Calculations on a sheet of WMoS3Te (+0.8% biaxial strain in its plane) with HSE06@PBE yield a theoretical energy band gap of 1.7 eV.
Calculations on AgAl₅NiRh (P3m1) (at p = 4 GPa) with HSE yield a theoretical energy band gap of 0.0 eV.
With rev-vdW-DF2, we obtain for BV₂ (I4/mcm) a theoretical energy band gap of 0.0 eV.
Calculations on calcium selenite (P2₁/c) with evGW@r2SCAN yield a theoretical energy band gap of 7.1 eV.